Computed values

scandium(III) telluride in P2_1/m, no. 11 was studied in PBEsol, where its formation energy equals -1.2 eV/atom.

Within mBEEF, Ti4IrPd in P4/mmm, no. 123 is found to have a density of states within about 0.2 eV of the Fermi level of 0.551 states/eV per atom.

TiAgCu2 in Fm-3m, no. 225 was studied in OFR2, where its density of states within about 0.2 eV of the Fermi level equals 0.737 states/eV per atom and its mean Fermi velocity equals 3.508 10⁵ m/s.

Within PBEsol, Zr3TiSi4 in Pm is found to have a resistivity at 300 K of 21 μΩ cm.